First-principles data

1. amorphous InGaZnO4, O atom (bonded to 1 In, 1 Ga and 1 Zn; 3.69 Å from the defect) at interstitial H (charge +1; as a hydroxyl; nearest metals Zn at 2.3 Å, Zn at 2.4 Å, Zn at 2.5 Å, In at 2.5 Å and In at 2.7 Å): r²SCAN (remark: not checked against measurements; a learned potential made the glass; without the cell's charged background, about 0.2 eV higher per unit of positive charge; with the core hole its sign may differ) ΔE_B(O 1s, initial state) with respect to the pristine-film O average -0.37 eV, initial-state oxygen 1s core-electron binding energy minus that of the same atom without the defect 0.06 eV
2. α-quartz SiO2(0001) with 9.7 F per nm²: r²SCAN on r²SCAN+rVV10 geometries local electronic dielectric constant ε_el (middle of a thin slab, out of plane) 2.4
3. polar orthorhombic HfO₂ [Pca2₁, #29], vacancy on the hafnium sublattice, charge -3, spin 1/2, about C1 symmetry, nucleus: Hf with 7 O at 2.03 to 2.26 Å, 3.2 Å from the atom with the most spin: HSE (remark: this charge is never the stable one; the electron may be partly the host's own) spin-up minus spin-down electron count in the atom's Voronoi cell -0.003 electrons, N_d↑ − N_d↓ in the atom's PAW sphere -0.002 electrons
4. cyclo[CH(O)CH2CH2CHCHCH] adsorbed on Mo(110): rev-vdW-DF2 (remark: this method missed its lab check) formation energy relative to H₂O(g), CH₄(g) and H₂(g) 3.37 eV
5. diamond cubic Si [Fd3̄m, #227], aluminum at an interstitial site, charge state +1: PBEsol (partly with r²SCAN force constants) + T-matrix (remark: not checked against measurements; from a small supercell, whose images affect the defect strongly) frequency of resonant phonon scattering 6.8 THz
6. clean Ru(0001) surface, C atom (in C2H6N; bonded to 3 H and N; C-N 1.45 Å) of the adsorbed product of the step Ta(NMe2)5 → Ta(NMe2)4* + NMe2*, adsorbed at a surface density of 0.99 × 10¹⁴ per cm²: PBEsol ΔSCF on r²SCAN+rVV10 geometries (remark: its lab check passed, but had no case like this; the product may have lower forms) binding energy of the C 1s photoemission line (zero at the Fermi level, calibrated using one measured line) 285.65 eV
7. gas-phase reaction MoOBr3 → MoOBr2 + Br: r²SCAN-D4//PBE0-D3(BJ) DH_298 (bond dissociation enthalpy) 291.4 kJ mol⁻¹